r2SCAN run on U3Cu2Sb3 in P63/mmc, #194, 121Sb Mössbauer spectroscopy finished: mean isomer shift against InSb = 1.73 mm/s